DFT results

formula & space group & case & theory & remark & result \\
\hline
F-covered Cu(111) at a coverage of 1.5 F atoms/nm², starting from the clean surface & - & 0.66 nm² cell & RPBE//r2SCAN+rVV10 & r2SCAN+rVV10 missed its lab check on level shifts & work function Φ 4.87 eV; work function change relative to the unmodified surface 0.21 eV \\
NiAl & Pm-3m & free-standing 0.61 nm thick (110) film, 3 atomic layers, with 8.6 H atoms/nm² adsorbed in an ordered layer on the top face & RPBE on rescaled r2SCAN geometries & this method missed its lab check on elements' work functions & WF (avg. of top and bottom faces) 4.46 eV \\
layer of adsorbed CH₃ on the Al-terminated γ-TiAl(110) slab & - & 1.37 nm² cell & rev-vdW-DF2 & the surface itself rearranges & work function of the adsorbate-covered surface at 2.9 per nm² 4.02 eV; mean atoms-in-molecules (Bader) net charge per adsorbate at 2.9 per square nanometre -0.84 e; work function of the adsorbate-covered surface at 5.8 per nm² 4.47 eV; mean atoms-in-molecules (Bader) net charge per adsorbate at 5.8 per square nanometre -0.77 e; work function of the adsorbate-covered surface at 7.3 per nm² 4.63 eV; mean atoms-in-molecules (Bader) net charge per adsorbate at 7.3 per square nanometre -0.75 e \\
pseudomorphic Os/Zn(0001) & - & 3 monolayers & r2SCAN+rVV10 & - & work function Φ 5.59 eV; shortest distance between the first layer and substrate Zn atoms 2.72 angstrom; average Bader charge of the first-layer atoms -0.16 e; abs(μ_spin) per atom (Hirshfeld, top layer) 0.00 μB; ε_d − E_F (top layer) -1.92 eV \\
IrAl & #221 & suspended (110)-oriented film, 4.02 nm in thickness,, 19 atomic layers & PBEsol on rescaled r2SCAN geometries & this method missed its lab check on elements' work functions & work function 5.13 eV \\
Si-terminated hexagonal MoSi₂(101̄1) covered with atomic nitrogen & - & 1.07 nm² cell & rev-vdW-DF2 & the surface itself rearranges; lies above a mixture of thinner and denser layers in rev-vdW-DF2 & work function of the adsorbate-covered surface at 11.2 per nm² 5.35 eV; mean atoms-in-molecules (Bader) net charge per adsorbate at 11.2 per square nanometre -2.15 e; work function of the adsorbate-covered surface at 13.1 per nm² 5.30 eV; mean atoms-in-molecules (Bader) net charge per adsorbate at 13.1 per square nanometre -2.12 e \\
HCOO adlayer on the Mo(111) surface & - & 1.2 nm² cell & rev-vdW-DF2 & the surface itself rearranges; at best metastable in rev-vdW-DF2; a forced packing, past saturation & work function of the adsorbate-covered surface at 13.3 per nm² 6.18 eV; mean atoms-in-molecules (Bader) net charge per adsorbate at 13.3 per square nanometre -0.91 e \\
WSi2 & I4/mmm & free-standing 0.68 nm thick (110) film, 3 atomic layers, with 5.6 F atoms/nm² adsorbed in an ordered layer on the top face & PBEsol on rescaled r2SCAN geometries & this method missed its lab check on elements' work functions & WF (avg. of top and bottom faces) 5.25 eV \\
N-covered W(110) surface (atomic N adlayer) & - & 1.14 nm² cell & rev-vdW-DF2 & - & work function of the adsorbate-covered surface at 0.9 per nm² 5.08 eV; mean atoms-in-molecules (Bader) net charge per adsorbate at 0.9 per square nanometre -1.29 e; work function of the adsorbate-covered surface at 5.3 per nm² 5.28 eV; mean atoms-in-molecules (Bader) net charge per adsorbate at 5.3 per square nanometre -1.30 e; work function of the adsorbate-covered surface at 7.0 per nm² 5.27 eV; mean atoms-in-molecules (Bader) net charge per adsorbate at 7.0 per square nanometre -1.31 e \\
adlayer of atomic Al on Al-terminated θ-CuAl2(001) & - & 1.46 nm² cell & rev-vdW-DF2 & - & work function of the adsorbate-covered surface at 0.7 per nm² 4.20 eV; mean atoms-in-molecules (Bader) net charge per adsorbate at 0.7 per square nanometre 0.09 e; work function of the adsorbate-covered surface at 10.9 per nm² 4.33 eV; mean atoms-in-molecules (Bader) net charge per adsorbate at 10.9 per square nanometre 0.13 e; work function of the adsorbate-covered surface at 13.7 per nm² 4.33 eV; mean atoms-in-molecules (Bader) net charge per adsorbate at 13.7 per square nanometre 0.09 e \\
pseudomorphic Zn/Mg(0001) & - & 2 monolayers & r2SCAN+rVV10 & - & work function Φ 4.22 eV; shortest distance between the first layer and substrate Mg atoms 2.83 angstrom; abs(μ_spin) per atom (Hirshfeld, top layer) 0.00 μB \\
initially bare CoSi2(111), ending in a Si-Co-Si trilayer, after adsorbing 3.6 H per nm² & - & 1.10 nm² cell & rev-vdW-DF2//r2SCAN+rVV10 & - & work function Φ 4.99 eV; work function change relative to the unmodified surface -0.31 eV \\
epitaxial Os film lattice-matched in plane to bare Ti-terminated TiN(111) & - & 3 monolayers & r2SCAN+rVV10 & the slab's magnetism may be an artefact & work function Φ 4.97 eV; shortest distance between the first layer and substrate Ti atoms 2.76 angstrom; average Bader charge of the first-layer atoms -0.70 e; abs(μ_spin) per atom (Hirshfeld, top layer) 0.00 μB; ε_d − E_F (top layer) -1.56 eV \\
NiSi & #62 & suspended (001)-oriented film, 0.84 nm in thickness,, 12 atomic layers, both faces Si-terminated and cut 0.59 Å above the next Ni layer, with 5.9 Cl atoms/nm² adsorbed in an ordered layer on the top face & PBEsol on rescaled r2SCAN geometries & this method missed its lab check on elements' work functions & WF (avg. of top and bottom faces) 4.82 eV \\
P-covered Co(0001) surface (atomic P adlayer) & - & 0.85 nm² cell & rev-vdW-DF2 & - & work function of the adsorbate-covered surface at 9.4 per nm² 5.39 eV; mean atoms-in-molecules (Bader) net charge per adsorbate at 9.4 per square nanometre -0.08 e; work function of the adsorbate-covered surface at 10.6 per nm² 5.37 eV; mean atoms-in-molecules (Bader) net charge per adsorbate at 10.6 per square nanometre -0.08 e; work function of the adsorbate-covered surface at 11.8 per nm² 5.36 eV; mean atoms-in-molecules (Bader) net charge per adsorbate at 11.8 per square nanometre -0.08 e \\
pseudomorphic V on Pd(110) & - & 1 monolayer & r2SCAN+rVV10 & the slab's magnetism may be an artefact & work function Φ 3.86 eV; shortest distance between the first layer and substrate Pd atoms 2.52 angstrom; average Bader charge of the first-layer atoms 0.88 e; abs(μ_spin) per atom (Hirshfeld, top layer) 2.53 μB; ε_d − E_F (top layer) 0.58 eV \\
SiH₃ adlayer on Si-terminated C54-TiSi₂(111) & - & 1.36 nm² cell & rev-vdW-DF2 & lies above a mixture of thinner and denser layers in rev-vdW-DF2 & work function of the adsorbate-covered surface at 5.9 per nm² 4.52 eV; mean atoms-in-molecules (Bader) net charge per adsorbate at 5.9 per square nanometre -0.14 e \\
Al(CH₃)(ads) on RhAl(110), mixed Al–Rh termination & - & 1.01 nm² cell & rev-vdW-DF2 & at best metastable in rev-vdW-DF2; a forced packing, past saturation & work function of the adsorbate-covered surface at 10.9 per nm² 3.96 eV; work function of the adsorbate-covered surface at 11.9 per nm² 3.86 eV; mean atoms-in-molecules (Bader) net charge per adsorbate at 11.9 per square nanometre 0.62 e \\
TiN & #225 & suspended (111)-oriented film, 1.83 nm in thickness,, 15 atomic layers, both faces Ti-terminated & DFT-r2SCAN & this method missed its lab check on elements' work functions; magnetic here, unlike the bulk, perhaps spuriously & work function 4.52 eV \\
one Ru atom on free-standing graphene with a single C vacancy, at 6% biaxial tension & - & where it lands, in a periodic sheet of 71 atoms & r2SCAN+rVV10 & - & Φ (atom side) 4.44 eV \\
Br adlayer on the mixed Al/Sc-terminated Al₃Sc(111) surface & - & 1.16 nm² cell & rev-vdW-DF2 & - & work function of the adsorbate-covered surface at 4.3 per nm² 4.71 eV; mean atoms-in-molecules (Bader) net charge per adsorbate at 4.3 per square nanometre -0.73 e; work function of the adsorbate-covered surface at 5.2 per nm² 4.82 eV; mean atoms-in-molecules (Bader) net charge per adsorbate at 5.2 per square nanometre -0.72 e; work function of the adsorbate-covered surface at 6.0 per nm² 4.77 eV; mean atoms-in-molecules (Bader) net charge per adsorbate at 6.0 per square nanometre -0.73 e \\
pseudomorphic Ni/Pt(100) & - & 3 monolayers & r2SCAN+rVV10 & - & work function Φ 4.60 eV; shortest distance between the first layer and substrate Pt atoms 2.57 angstrom; average Bader charge of the first-layer atoms 0.23 e; abs(μ_spin) per atom (Hirshfeld, top layer) 0.87 μB; ε_d − E_F (top layer) -1.54 eV \\
pseudomorphic V on Mg(0001) & - & 3 monolayers & r2SCAN+rVV10 & - & work function Φ 3.49 eV; shortest distance between the first layer and substrate Mg atoms 2.98 angstrom; abs(μ_spin) per atom (Hirshfeld, top layer) 2.33 μB; ε_d − E_F (top layer) 0.88 eV \\
WC & #187 & freestanding nanowire (growth direction [0001], diameter 1.06 nm), 24 atoms per repeat, as W12C12 & DFT-r2SCAN & this method missed its lab check on elements' work functions; magnetic here, unlike the bulk, perhaps spuriously & work function 4.94 eV \\
free-standing graphene with a single C vacancy, at 2% biaxial tension & - & in a periodic sheet of 71 atoms & r2SCAN+rVV10 & - & work function 4.54 eV \\
layer of adsorbed C2H5C5H4 on an Ir(211) slab & - & 1.09 nm² cell & rev-vdW-DF2 & a forced packing, past saturation & work function of the adsorbate-covered surface at 3.7 per nm² 3.59 eV; mean atoms-in-molecules (Bader) net charge per adsorbate at 3.7 per square nanometre -0.24 e \\
pseudomorphic Al on clean TaC(100) & - & 2 monolayers & r2SCAN+rVV10 & - & work function Φ 4.24 eV; shortest distance between the first layer and substrate C atoms 2.00 angstrom; average Bader charge of the first-layer atoms 0.63 e; abs(μ_spin) per atom (Hirshfeld, top layer) 0.00 μB \\
an adlayer of C6H6 on Si-terminated TiSi(210) (axes b < c < a) & - & 1.95 nm² cell & rev-vdW-DF2 & - & work function of the adsorbate-covered surface at 2.1 per nm² 3.81 eV; mean atoms-in-molecules (Bader) net charge per adsorbate at 2.1 per square nanometre -0.06 e; work function of the adsorbate-covered surface at 2.6 per nm² 3.71 eV; mean atoms-in-molecules (Bader) net charge per adsorbate at 2.6 per square nanometre -0.06 e; work function of the adsorbate-covered surface at 3.1 per nm² 3.62 eV; mean atoms-in-molecules (Bader) net charge per adsorbate at 3.1 per square nanometre -0.06 e \\
Rh & #225 & suspended (111)-oriented film, 0.66 nm in thickness,, 3 atomic layers & DFT-r2SCAN & this method missed its lab check on elements' work functions & work function 5.02 eV \\
pseudomorphic Ir/Pt(111) & - & 2 monolayers & r2SCAN+rVV10 & the slab's magnetism may be an artefact & work function Φ 5.59 eV; shortest distance between the first layer and substrate Pt atoms 2.73 angstrom; average Bader charge of the first-layer atoms 0.13 e; abs(μ_spin) per atom (Hirshfeld, top layer) 0.00 μB; ε_d − E_F (top layer) -2.32 eV \\
P-covered Ru(0001) surface (atomic P adlayer) & - & 1.02 nm² cell & rev-vdW-DF2 & - & work function of the adsorbate-covered surface at 1.0 per nm² 5.31 eV; mean atoms-in-molecules (Bader) net charge per adsorbate at 1.0 per square nanometre -0.14 e; work function of the adsorbate-covered surface at 3.9 per nm² 5.40 eV; mean atoms-in-molecules (Bader) net charge per adsorbate at 3.9 per square nanometre -0.15 e; work function of the adsorbate-covered surface at 5.9 per nm² 5.46 eV; mean atoms-in-molecules (Bader) net charge per adsorbate at 5.9 per square nanometre -0.06 e \\
PtAl & #198 & freestanding nanowire (growth direction [110], diameter 0.61 nm), 14 atoms per repeat, as Al7Pt7 & PBEsol on rescaled r2SCAN geometries & this method missed its lab check on elements' work functions; partly reconstructed from the ideal cut & work function 4.63 eV \\